| compound | space group | system | functional | remark | result | lab value |
|---|---|---|---|---|---|---|
| LiBaScTeO₆ | No. 216 | - | SevenNet-l3i5 (machine-learned potential) | without LO-TO splitting | highest zone-center phonon frequency 717 cm⁻¹ | - |
| PtCd2 | Fm-3m | on the lattice of PtGa2 | r2SCAN+SOC | - | density of states within about 0.2 eV of the Fermi level 0.308 states/eV per atom; mean Fermi velocity 10.77 10⁵ m/s | - |
| Y2TaNbO8 | P2 | at 12 GPa | PET-OMAD-S (machine-learned potential) | - | volume 11.3 Å³ per atom | - |
| InScN₂ | No. 156 | - | PBE | without LO-TO splitting | highest zone-center phonon frequency 548 cm⁻¹ | - |
| CsCl-type thallous bromide | No. 221 | - | PBEsol | - | lattice constant a 3.908 Å; density 7.910 g/cm³; mean distance to the nearest neighbour 3.384 Å | a = 3.986 Å (99.999% purity), density 7.54 g/cm³ (single crystal, 240 K) |
| AlInSiGeO₇ | No. 1 | at the lattice parameters of ScInSiGeO₇ | PBE | - | calculated band gap 2.16 eV | - |
| Al₂PN | No. 160 | - | PBE | - | density 2.687 g/cm³; mean distance to the nearest neighbour 2.040 Å; lattice constant a 3.480 Å; lattice constant c 17.48 Å; mean distance from the N site to its 4 nearest neighbours 2.035 Å | - |
| NaPdGa₆ | No. 123 | - | PBE | - | calculated band gap 0.00 eV | - |